Computed values

PBEsol + Boltzmann transport with a constant mean free path gives AgBi6S9 in C2/m (r2SCAN structure, axes b < a < c) (remark: the same calculation in r2SCAN missed its lab check; without dispersion, so weakly bound layers or chains may lie too far apart; a component's sign depends on the scattering that is assumed; so anisotropic that a polycrystal's value can lie far from the mean; numerically unsure, as it hardly conducts in one direction) a direction-averaged ordinary low-field Hall coefficient R_H at 295 K (negative for electrons) of -109 ×10⁻¹⁰ m³/C.
r2SCAN + Boltzmann transport with a constant relaxation time gives orthorhombic Pd3Si in Pnma, No. 62 (at the r2SCAN equilibrium geometry, lattice constants ordered c < a < b) (remark: this method missed its lab check on Hall coefficients for a constant mean free path) an ordinary Hall coefficient R_0 at 295 K in a weak field parallel to a (negative for electron-like carriers) of 13.1 ×10⁻¹⁰ m³/C, a normal Hall coefficient at 295 K (low field along b, negative for n-type conduction) of -9.63 ×10⁻¹⁰ m³/C, a low-field ordinary Hall coeff. (295 K, B ∥ c, n-type negative) of 8.70 ×10⁻¹⁰ m³/C and a direction-averaged ordinary low-field Hall coefficient R_H at 295 K (negative for electrons) of 4.05 ×10⁻¹⁰ m³/C.
r2SCAN + Boltzmann transport with a constant mean free path gives cubic LiPtGa2 in Fm-3m, No. 225 (r²SCAN geometry) (remark: this method missed its lab check) an ordinary Hall coefficient R_0 in the weak-field limit at 295 K (negative for electron-like carriers) of 2.22 ×10⁻¹⁰ m³/C.
HSE06 + Boltzmann transport with a constant relaxation time predicts that theta-TaN in P-6m2 (r2SCAN structure) (remark: the same calculation in r2SCAN missed its lab check on Hall coefficients for a constant mean free path; its Fermi surface is small, so slight doping could change this greatly) has an ordinary Hall coefficient R_0 at 295 K in a weak field parallel to a (negative for electron-like carriers) of 614 ×10⁻¹⁰ m³/C, a low-field ordinary Hall coeff. (295 K, B ∥ c, n-type negative) of 497 ×10⁻¹⁰ m³/C and a direction-averaged ordinary low-field Hall coefficient R_H at 295 K (negative for electrons) of 575 ×10⁻¹⁰ m³/C.
LAK + Boltzmann transport with a constant mean free path predicts that fluorite-type zirconium dihydride (r²SCAN geometry) (remark: the same calculation in r2SCAN missed its lab check; the lattice has imaginary phonons at 295 K in one or more functionals) has an ordinary Hall coefficient R_0 in the weak-field limit at 295 K (negative for electron-like carriers) of -1.63 ×10⁻¹⁰ m³/C.
PBEsol + Boltzmann transport with a constant relaxation time gives orthorhombic W3NiB3 in Cmcm, No. 63 (r2SCAN-optimized geometry with lattice parameters a < b < c) (remark: the same calculation in r2SCAN missed its lab check on Hall coefficients for a constant mean free path) an ordinary Hall coefficient R_0 at 295 K in a weak field parallel to a (negative for electron-like carriers) of -3.42 ×10⁻¹⁰ m³/C, a normal Hall coefficient at 295 K (low field along b, negative for n-type conduction) of -2.04 ×10⁻¹⁰ m³/C, a low-field ordinary Hall coeff. (295 K, B ∥ c, n-type negative) of -3.92 ×10⁻¹⁰ m³/C and a direction-averaged ordinary low-field Hall coefficient R_H at 295 K (negative for electrons) of -3.13 ×10⁻¹⁰ m³/C.
PBEsol + Boltzmann transport with a constant mean free path predicts that orthorhombic Nb4V2Si5 in Ibam, No. 72 (at the r2SCAN equilibrium geometry, lattice constants ordered c < a < b) (remark: the same calculation in r2SCAN missed its lab check; a component's sign depends on the scattering that is assumed) has an ordinary Hall coefficient R_0 at 295 K in a weak field parallel to a (negative for electron-like carriers) of -3.27 ×10⁻¹⁰ m³/C, a normal Hall coefficient at 295 K (low field along b, negative for n-type conduction) of -2.05 ×10⁻¹⁰ m³/C, a low-field ordinary Hall coeff. (295 K, B ∥ c, n-type negative) of -1.56 ×10⁻¹⁰ m³/C and a direction-averaged ordinary low-field Hall coefficient R_H at 295 K (negative for electrons) of -2.29 ×10⁻¹⁰ m³/C.
r2SCAN with spin–orbit coupling + Boltzmann transport with a constant mean free path predicts that purple plague (AuAl2) in Fm-3m, No. 225 (r²SCAN geometry) (remark: the same calculation in r2SCAN missed its lab check) has an ordinary Hall coefficient R_0 in the weak-field limit at 295 K (negative for electron-like carriers) of 2.32 ×10⁻¹⁰ m³/C.